First-principles data

Li4Ba3Bi4 (No. 71) (r2SCAN-optimized geometry with lattice parameters a < b < c) was studied in r2SCAN + spin-orbit coupling (remark: without dispersion, so weakly bound layers or chains may lie too far apart), where its v_F (Fermi-surface average) equals 4.46 ×10⁵ m/s.

Within RPBE//PBE0-D3(BJ), the gas-phase reaction NCCHO → HCN + CO (remark: not checked against measurements) is found to have an enthalpy of reaction at 298 K of -10.2 kJ/mol.

the Sb_Si defect in the topmost plane of the Si-terminated (110) surface of Mo3Si was studied in r2SCAN+rVV10 on rescaled rev-vdW-DF2 geometries (remark: the same calculation in rev-vdW-DF2 missed its lab check on pure metals), where its formation energy of substitutional Sb at the Si site relative to SbH3(g) − 3/2 H2(g) and Si(s) equals -1.92 eV and its solute segregation energy (zero at the corresponding site 3.2 Å deep, negative where this site is more stable) equals -2.41 eV.

Within rev-vdW-DF2//r2SCAN+rVV10, the reaction C3H7Si* → C3H7* + Si* at a full inhibitor layer of trichloro(propyl)silane (bound by Si(nPr)Cl3 → SiC3H7* + 3 Cl*; 2.0 per nm²) on bare Mo(110) (1.54 nm² cell) (remark: r2SCAN+rVV10 missed its lab check on layers' densities and losses; other bonds change too; the products may lie far above their lowest places) is found to have a heat of reaction at the DFT energy level (ΔE), to adsorbed products of 1.33 eV.

2L HfS2 with antiparallel AbC-AcB stacking order (2 GPa out-of-plane compression, bottom-to-top site notation, anions capitalized) was studied in rev-vdW-DF2 (remark: not checked against measurements; sensitive to the choice of valence shells), where its distance from the top atomic plane of the lower layer to the bottom atomic plane of the upper layer equals 2.800 Å.

Within HSE06 on r2SCAN geometries, an In atom (neighbours O at 2.14, 2.14, 2.15, 2.16, 2.33 and 2.35 Å; nearest metal In at 3.17 Å; 2.94 Å from the defect) at interstitial H (charge 0; as H on metal; nearest metals Zn at 1.8 Å, Ga at 2.7 Å, Zn at 2.9 Å, In at 2.9 Å and In at 3.2 Å) in amorphous In-Ga-Zn-O (In:Ga:Zn = 1:1:2) (remark: a learned potential made the glass; the structure isn't a minimum in HSE06; this form is never the stable one in HSE06) is found to have an integrated s spin density within the atom's PAW sphere of -0.002 electrons, a n_p↑ − n_p↓ within the atomic PAW sphere of -0.002 electrons and a d-orbital spin population in the atom's PAW sphere of -0.001 electrons.

the dissociation step *CHCCCHCC → *CCCHCC + *CH on the (10-11) facet of Ru was studied in optB88-vdW//rev-vdW-DF2 (remark: not checked against measurements), where its energy change of the surface reaction, each species adsorbed on its own equals -0.41 eV.

Within r2SCAN+rVV10, wurtzite Al0.75Sc0.25N with Zn on 4.17% of the cation sites and Si on 4.17% of the cation sites (stress-free, one quasi-random Al32Sc12Si2Zn2N48 cell, single domain) is found to have a frozen-ion piezoelectric constant e33 of -0.53 C/m2, an e33^int of 2.73 C/m2 and a clamped-ion C33 of 394 GPa.

A C atom (in CO; bonded to O, and to Ru of the surface) of reacted W(CO)6 (split into C4O4W (on Al and Ru) and 2 × CO (on Ru)) on bare RuAl(110) (coverage 1.00 per nm²) was studied in RPBE ΔSCF on r2SCAN+rVV10 geometries (remark: its lab check passed, but had no case like this; other products may be lower), where its C 1s BE (vs. E_F, one-point calibration to experiment) equals 285.47 eV.

Within HSE06 on r2SCAN+rVV10 geometries, a Pca2_1 HfO2 (001) slab in vacuum (6 cation layers) (bulk P ∥ c, 1 × [substitutional N_O on the +P face, H⁺(ads) on the −P face] per 26 Å² cell) (remark: not checked against measurements; rough, as the bare film leaves this phase) is found to have a surface charge-pair formation energy E_f with respect to the clean film (per pair, NH3 in, H2O out, favorable if negative) of 3.108 eV.

the aqueous conversion of [MoO2(C6H5O7)(OH)]²⁻ (distorted octahedral, singlet, ligand bound by 1 alcohol O and 2 carboxyl O, protonated at carboxyl O) to [MoO2(C6H5O7)(OH)(H2O)]²⁻ (octahedral, singlet, ligand bound by 1 alcohol O and 1 carboxyl O, protonated at carboxyl O) (balanced by liquid water; ligand, in any protonation state: citrate) was studied in LC-ωPBE-D3(BJ)/SMD//B3LYP-D4 with no outer waters (remark: not checked against measurements), where its standard ΔG at 25 °C equals 38.7 kJ/mol.

the gas-phase reaction SiI2 → SiI + I was studied in a collision-limit estimate on ωB97M-V//PBE0-D3(BJ) with Lindemann falloff (remark: not checked against measurements), where its common logarithm of an upper bound to k in s⁻¹ at 300 °C, N2 bath gas at 100 Pa equals -14.3.

the gas-phase reaction SnCl3(NH2) → SnCl2(NH2) + Cl was studied in r2SCAN-D4//PBE0-D3(BJ), where its bond dissociation energy at 298 K (as an enthalpy) equals 339.9 kJ/mol.

the gas-phase dissociation SnCl3(NHMe) → SnCl2(NHMe) + Cl was studied in ωB97M-V//ωB97X-D3(BJ) (remark: not checked against measurements), where its D_0 equals 3.56 eV.

Within r2SCAN+rVV10, Hf0.5Zr0.5O2:Ba (Pca2₁, 6.25% cation-site substitution, 3.12% of O sites vacant for charge balance) (stress-free, one Hf15Zr15Ba2O62 SQS, monodomain, 1 = long axis, 3 = polarization direction with fluorite as the nonpolar reference) (remark: not checked against measurements) is found to have a 33 component of the piezoelectric stress tensor e of -1.57 C/m2, a 31 component of the piezoelectric stress tensor e of -1.54 C/m2, a 32 component of the piezoelectric stress tensor e of -2.00 C/m2, a 15 component of the piezoelectric stress tensor e of -0.30 C/m2 and a 24 component of the piezoelectric stress tensor e of 0.50 C/m2.

HfO2:Al,Ce (Pbcn, cation fractions 6.25% Al and 3.12% Ce, compensating V_O on 1.56% of O sites) (no applied stress, one SQS realization with cell contents Hf29Al2CeO63) was studied in HSE06 on r2SCAN+rVV10 geometries (remark: not checked against measurements), where its theoretical band gap (counting any defect levels) equals 4.13 eV.

A W monovacancy (VW) in W5Si3 (No. 140) (W(16k)) was studied in PBEsol + defect scattering theory (remark: not checked against measurements; spin-orbit coupling would change it), where its direction-averaged residual resistivity per atomic percent in the dilute limit equals 43.7 μΩ cm per at.%.

the reactant complex of the gas-phase oxidative addition Rh(C2H4)(acac) + NH3 → RhH(C2H4)(acac)(NH2) (singlet; acac: acetylacetonate) was studied in ωB97X-D3(BJ), where its entropy change from the isolated reactants at 298 K and 1 bar equals -151.6 J/(mol K) and its total Hirshfeld charge of the reactant 1 fragment equals -0.23 e.

the gas-phase reaction ZnCl(NMe2) → ZnHCl + MeN=CH2 was studied in CCSD(T)//PBE0-D3(BJ) (remark: not checked against measurements), where its one-step enthalpic barrier at 298 K equals 176.4 kJ/mol.

an adlayer of dmap on Ni/Si-terminated NiSi(111) (1.54 nm² cell, dmap: 1-dimethylamino-2-propoxide) was studied in r2SCAN+rVV10//rev-vdW-DF2 (remark: not checked against measurements), where its adlayer formation energy per adsorbate at 0.6 nm⁻², from CH4(g), H2O(g), NH3(g) and H2(g) equals 2.68 eV, its adlayer formation energy per adsorbate at 1.3 nm⁻², from CH4(g), H2O(g), NH3(g) and H2(g) equals 2.80 eV, its adlayer formation energy per adsorbate at 1.9 nm⁻², from CH4(g), H2O(g), NH3(g) and H2(g) equals 2.92 eV, its adlayer formation energy per adsorbate at 2.6 nm⁻², from CH4(g), H2O(g), NH3(g) and H2(g) equals 2.97 eV and its adlayer formation energy per adsorbate at 3.9 nm⁻², from CH4(g), H2O(g), NH3(g) and H2(g) equals 3.54 eV.

Within DFT (r2SCAN), an additional O atom in a-WN (1.98, 2.07 and 2.14 Å from nearby tungsten atoms, at one cell's lowest-energy site) (remark: a learned potential made the glass) is found to have a q_Bader(O) of -1.11 e, an approx. partial volume V_O of 3.3 Å³ and a Δr_max over all host atoms (found for W) of 1.07 Å.

Within harmonic transition-state theory on rev-vdW-DF2, Ti(CH3)2(ads) → Ti(CH3)(ads) + CH3(ads) on C54-phase TiSi2(111) with Si termination (remark: this method missed its lab check on barriers; the saddle is mainly another motion than the bond's breaking) is found to have a base-10 logarithm of the forward reaction rate constant in s⁻¹ at 200 °C of 7.9, a base-10 logarithm of the forward reaction rate constant in s⁻¹ at 300 °C of 8.8, a base-10 logarithm of the forward reaction rate constant in s⁻¹ at 400 °C of 9.4 and a log₁₀(k_−1/s⁻¹), reverse step, per site with θ = 1 for each reacting adsorbate, T = 300 °C of 5.0.

Within DFT (r2SCAN), an O atom (bonded to 1 In, 1 Ga and 1 Zn at 1.83 to 2.13 Å) in amorphous In-Ga-Zn-O (In:Ga:Zn = 2:2:1) (quenched, defect-free, sample ID 5) (remark: such values missed their lab check; a learned potential made the glass) is found to have a ¹⁷O quadrupolar coupling constant C_Q of 3.91 MHz and an EFG tensor asymmetry of 0.44.

The inclusion of four cubically stacked layers on (0001) in BN (P63mc) (both faces together, repeated every 55 Å) was studied in HSE06 on r2SCAN geometries (remark: not checked against measurements), where its theoretical decrease in band gap equals 0.415 eV, its valence-band offset relative to the perfect crystal (positive when the edge is higher) equals 0.014 eV, its ΔE_c relative to the perfect crystal (positive = higher in energy) equals -0.401 eV and its theoretical band gap of the perfect crystal equals 6.521 eV.

Within ωB97M-V/SMD//B3LYP-D4, the first transition state in the aqueous oxidation of the Si-Ge bond of Si(GeH3)2F-GeH3 (a cluster model of SiGe) by H2O2 (3 further explicit waters, etchant at 1 mol/L, multistep oxidation; at this point: Si-O forms and H transfer) is found to have a WBI(Si–Ge_leaving) of 0.93, an intrinsic atomic orbital (IAO) charge on the Si center of 0.69 e, a net atomic charge of the leaving Ge from IAO population analysis of 0.20 e and a forming-bond Si–O Wiberg index of 0.34.

A Hg atom occupying a Ga lattice site (HgGa) in InGaZnO4 (No. 10) (cation-ordered cell, minimum-energy defect configuration for every charge state) was studied in DD-r2SCAN (remark: the supercell may bias an open shell's anisotropy; not checked against measurements), where its lowest principal elastic dipole moment at charge 0 (positive sign: defect expands the lattice) equals 11.3 eV, its middle principal value of the elastic dipole tensor P_ij at q = 0 (positive = expands the crystal) equals 14.0 eV and its maximum eigenvalue of the elastic dipole tensor P_ij for q = 0 (positive = expansive) equals 15.2 eV.

The reaction AlCl3(PMe3)2* + 3 H* (on O) → Al vacancy holding 3 H + AlCl3(PMe3)2(g) at a top Al atom (originally bonded to 3 O) on clean (0001)-oriented α-Al2O3 slab (A = 1.37 nm² per surface cell) was studied in RPBE//r2SCAN+rVV10 (remark: not checked against measurements; a state may be metastable), where its energy change on desorption of the etch product equals 0.24 eV.

Within HSE06 on r2SCAN geometries, a Zn atom (bonded to 4 O at 1.98 to 2.01 Å) in a-In-Zn-O (cation ratio In:Zn = 1:3) (quenched, defect-free, sample ID 4) (remark: such values missed their lab check; a learned potential made the glass) is found to have a nuclear quadrupole coupling constant C_Q of ⁶⁷Zn of 26.4 MHz.

Within transition-state theory on optB88-vdW//r2SCAN+rVV10, the reaction Hf(OiPr)4 → C12H27HfO4* + H* (by C-H scission, with the H going to the surface's N; Hf(OiPr)4 = tetraisopropoxohafnium) on clean (100)-oriented TiN surface (1.78 nm² slab cell, gas phase at 10 Pa) (remark: r2SCAN+rVV10 missed its lab check on sticking probabilities) is found to have a log10 k_fwd (k_fwd in s⁻¹, adsorbed reactant) at 250 °C of 0.5.

Within HSE06-D3(BJ)//r2SCAN+rVV10, a full inhibitor layer of trimethoxy(propyl)silane (bound by Si(nPr)(OMe)3 + H* → SiC5H13O2* + CH4O) on amorphous SiO2 with 4.1 OH per nm² (1.45 nm² cell, 2.8 molecules per nm²) (remark: r2SCAN+rVV10 missed its lab check on layers' densities and losses; one patch of a glass that a learned potential made; the slab has a lower form; this layer may not form) is found to have a mean reaction energy per molecule of -0.75 eV and a ΔE_rxn for re-adsorbing the most weakly bound molecule of -0.73 eV.

The reaction N-H* + Hf(NEtMe)4 → N-Hf(NEtMe)3* + HNEtMe (first ligand exchange) on β-Si3N4(0001) surface with 6.0 NH2/nm² and 6.0 NH/nm² (lateral cell area of 1.50 nm²) was studied in transition-state theory on HSE06-D3(BJ)//r2SCAN+rVV10 (remark: r2SCAN+rVV10 missed its lab check on barriers), where its log₁₀ of the first-order rate constant for reaction from the adsorbed state, in s⁻¹, at 100 °C equals 1.6, its log₁₀ of the first-order rate constant for reaction from the adsorbed state, in s⁻¹, at 200 °C equals 3.8, its log₁₀ of the first-order rate constant for reaction from the adsorbed state, in s⁻¹, at 300 °C equals 5.2 and its log₁₀ of the first-order rate constant for reaction from the adsorbed state, in s⁻¹, at 400 °C equals 6.2.

Within scalar-relativistic PBE0, an isolated pair of neutral Al and Ir atoms (lowest electronic state found, head-on collision, by centre-of-mass energy) (remark: not checked against measurements; lacks spin-orbit coupling, which matters here) is found to have a minimum interatomic separation R_min in a collision at 1 eV of 1.701 Å, a minimum interatomic separation R_min in a collision at 3 eV of 1.636 Å, a minimum interatomic separation R_min in a collision at 10 eV of 1.482 Å, a minimum interatomic separation R_min in a collision at 30 eV of 1.277 Å and a minimum interatomic separation R_min in a collision at 100 eV of 1.025 Å.